{"compound": "bare anatase TiO2(101)", "system": "surface Ti atom (bonded to 5 O, and to F of the adsorbate; 0.7 Å below the adsorbate-free surface's top heavy atom; one of 2 alike) beside intact adsorbed SiF4, coverage 0.86 per nm²", "method": "r²SCAN+rVV10", "remark": "at best metastable, as a reacted form is lower", "shortest bond length Ti-O [Å]": 1.82, "longest bond length Ti-O [Å]": 2.11, "bond length Ti-F (to the adsorbate) [Å]": 2.10}